At the r2SCAN meta-GGA level, tetragonal AgFeRh4Al2 in P4/mmm shows an elastic tensor component C13 of 167.5 GPa, an elastic tensor component C33 of 267.2 GPa, an elastic tensor component C44 of 110.3 GPa, a maximum atom-resolved spin moment of 3.452 Bohr magnetons, a Voigt-Reuss-Hill Poisson ratio ν_VRH of 0.318 and a polycrystalline P-wave velocity of 5.776 km/s.